According to r²SCAN+rVV10, N2O adsorption on clean P4_2/mnm TiO2(110) (non-dissociative adsorption, θ = 0.87 nm⁻²) has an E_def,surf of 0.03 eV, an adsorbate strain energy (distortion/interaction analysis) of 0.00 eV, an interaction energy of the strained adsorbate and surface in the distortion/interaction analysis of -0.55 eV, a nonlocal dispersion contribution to the adsorption energy of -0.20 eV, a change in vibrational zero-point energy (ZPE) due to adsorption of 0.03 eV and a highest harmonic vibrational frequency of the adsorbate of 2349 1/cm. At the r²SCAN+rVV10 level, SiHCl3 precursor or reactant on an unpassivated β-Ga2O3(010) surface (non-dissociative adsorption, θ = 0.73 nm⁻²) (remark: the surface is metastable, as it has a lower form; at best metastable, as a reacted form is lower in r2SCAN+rVV10) shows an E_def,surf of 1.38 eV, an adsorbate strain energy (distortion/interaction analysis) of 2.95 eV, an interaction energy of the strained adsorbate and surface in the distortion/interaction analysis of -6.37 eV, a nonlocal dispersion contribution to the adsorption energy of -0.46 eV, a change in vibrational zero-point energy (ZPE) due to adsorption of 0.05 eV and a highest harmonic vibrational frequency of the adsorbate of 1638 1/cm. According to r²SCAN+rVV10, CH2F2 on a β-Si3N4(0001) substrate with NH2 and NH areal densities of 6.0 and 6.0 nm⁻², respectively (non-dissociative adsorption, θ = 0.67 nm⁻²) has an E_def,surf of 0.01 eV, an adsorbate strain energy (distortion/interaction analysis) of 0.01 eV, an interaction energy of the strained adsorbate and surface in the distortion/interaction analysis of -0.42 eV, a nonlocal dispersion contribution to the adsorption energy of -0.17 eV, a change in vibrational zero-point energy (ZPE) due to adsorption of 0.03 eV and a highest harmonic vibrational frequency of the adsorbate of 3152 1/cm. According to r²SCAN+rVV10, Sn(NMe2)4 adsorbed on bare Ir(111) (non-dissociative adsorption, θ = 0.98 nm⁻²) (remark: partly dissociated, with a bond stretched by over 18%; at best metastable, as a reacted form is lower in r2SCAN+rVV10) has an E_def,surf of 0.25 eV, an adsorbate strain energy (distortion/interaction analysis) of 2.70 eV, an interaction energy of the strained adsorbate and surface in the distortion/interaction analysis of -7.41 eV and a nonlocal dispersion contribution to the adsorption energy of -1.51 eV. According to r²SCAN+rVV10, 2-butyne adsorbed on hydroxylated α-Al2O3(0001), with 15.3 bridging OH per nm² (non-dissociative adsorption, θ = 0.73 nm⁻²) has an E_def,surf of 0.02 eV, an adsorbate strain energy (distortion/interaction analysis) of 0.01 eV, an interaction energy of the strained adsorbate and surface in the distortion/interaction analysis of -0.58 eV and a nonlocal dispersion contribution to the adsorption energy of -0.26 eV. At the r²SCAN+rVV10 level, GeH4 on (2×1) Si0.5Ge0.5(100) with the dimer dangling bonds saturated by chlorine, one Cl per dimer atom (non-dissociative adsorption, θ = 0.82 nm⁻²) (remark: one random arrangement of the alloy) shows an E_def,surf of 0.00 eV, an adsorbate strain energy (distortion/interaction analysis) of 0.00 eV, an interaction energy of the strained adsorbate and surface in the distortion/interaction analysis of -0.14 eV, a nonlocal dispersion contribution to the adsorption energy of -0.10 eV, a change in vibrational zero-point energy (ZPE) due to adsorption of 0.02 eV and a highest harmonic vibrational frequency of the adsorbate of 2176 1/cm. According to r²SCAN+rVV10, Zr(NEtMe)4 adsorbed on bare Co(0001) (non-dissociative adsorption, θ = 0.68 nm⁻²) has an E_def,surf of 0.52 eV, an adsorbate strain energy (distortion/interaction analysis) of 1.25 eV, an interaction energy of the strained adsorbate and surface in the distortion/interaction analysis of -4.35 eV and a nonlocal dispersion contribution to the adsorption energy of -1.43 eV. According to r²SCAN+rVV10, WCl6 adsorbed on Si(100)-(2×1), with one H on each dimer atom (coverage 0.85 per nm², intact) (remark: the gap nearly closes, so it's sensitive to the cell and method) has an E_def,surf of 0.02 eV, an adsorbate strain energy (distortion/interaction analysis) of 0.01 eV, an interaction energy of the strained adsorbate and surface in the distortion/interaction analysis of -0.57 eV and a nonlocal dispersion contribution to the adsorption energy of -0.41 eV. At the r²SCAN+rVV10 level, HCHO adsorbed on amorphous HfO2 with 6.7 OH per nm² (coverage 0.84 per nm², intact) (remark: one small patch, and a learned potential made the glass; at best metastable, as a reacted form is lower in r2SCAN+rVV10; a bond of the surface opens) shows an E_def,surf of 2.00 eV, an adsorbate strain energy (distortion/interaction analysis) of 1.50 eV, an interaction energy of the strained adsorbate and surface in the distortion/interaction analysis of -4.48 eV, a nonlocal dispersion contribution to the adsorption energy of -0.15 eV, a change in vibrational zero-point energy (ZPE) due to adsorption of 0.17 eV and a highest harmonic vibrational frequency of the adsorbate of 2988 1/cm. At the r²SCAN+rVV10 level, Ru(acac)3/Cu(111) (bare surface) (non-dissociative adsorption, θ = 0.67 nm⁻²) shows an E_def,surf of 0.16 eV, an adsorbate strain energy (distortion/interaction analysis) of 1.77 eV, an interaction energy of the strained adsorbate and surface in the distortion/interaction analysis of -3.15 eV and a nonlocal dispersion contribution to the adsorption energy of -1.21 eV. At the r²SCAN+rVV10 level, N2O on the TiN(111) surface passivated by a complete layer of NH where the next N layer would be (non-dissociative adsorption, θ = 1.08 nm⁻²) (remark: an idealized termination) shows an E_def,surf of 0.01 eV, an adsorbate strain energy (distortion/interaction analysis) of 0.00 eV, an interaction energy of the strained adsorbate and surface in the distortion/interaction analysis of -0.20 eV, a nonlocal dispersion contribution to the adsorption energy of -0.13 eV, a change in vibrational zero-point energy (ZPE) due to adsorption of 0.01 eV and a highest harmonic vibrational frequency of the adsorbate of 2333 1/cm. At the r²SCAN+rVV10 level, MeNH2 adsorbed on Ru(0001), with a quarter layer of O in hcp hollows (2×2) (coverage 0.99 per nm², intact) shows an E_def,surf of 0.06 eV, an adsorbate strain energy (distortion/interaction analysis) of 0.03 eV, an interaction energy of the strained adsorbate and surface in the distortion/interaction analysis of -1.87 eV and a nonlocal dispersion contribution to the adsorption energy of -0.31 eV. According to r²SCAN+rVV10, SF6 adsorbed on bare W(110) (coverage 0.88 per nm², intact) (remark: at best metastable, as a reacted form is lower in r2SCAN+rVV10) has an E_def,surf of 0.00 eV, an adsorbate strain energy (distortion/interaction analysis) of 0.00 eV, an interaction energy of the strained adsorbate and surface in the distortion/interaction analysis of -0.28 eV and a nonlocal dispersion contribution to the adsorption energy of -0.24 eV. According to r²SCAN+rVV10, SiH3(NiPr2) adsorbed on bare Ni(111) (coverage 1.20 per nm², intact) (remark: at best metastable, as a reacted form is lower in r2SCAN+rVV10) has an E_def,surf of 0.01 eV, an adsorbate strain energy (distortion/interaction analysis) of 0.17 eV, an interaction energy of the strained adsorbate and surface in the distortion/interaction analysis of -1.09 eV and a nonlocal dispersion contribution to the adsorption energy of -0.66 eV. At the r²SCAN+rVV10 level, HF adsorbed on α-cristobalite SiO2(101) with 4.9 Si-H per nm² (coverage 0.61 per nm², intact) shows an E_def,surf of 0.05 eV, an adsorbate strain energy (distortion/interaction analysis) of 0.01 eV, an interaction energy of the strained adsorbate and surface in the distortion/interaction analysis of -0.40 eV, a nonlocal dispersion contribution to the adsorption energy of -0.07 eV, a change in vibrational zero-point energy (ZPE) due to adsorption of 0.07 eV and a highest harmonic vibrational frequency of the adsorbate of 3750 1/cm. At the r²SCAN+rVV10 level, SiMe3(NHSiMe3) adsorbed on bare Pt(111) (non-dissociative adsorption, θ = 0.94 nm⁻²) (remark: at best metastable, as a reacted form is lower in r2SCAN+rVV10) shows an E_def,surf of 0.00 eV, an adsorbate strain energy (distortion/interaction analysis) of 0.09 eV, an interaction energy of the strained adsorbate and surface in the distortion/interaction analysis of -1.20 eV and a nonlocal dispersion contribution to the adsorption energy of -0.77 eV.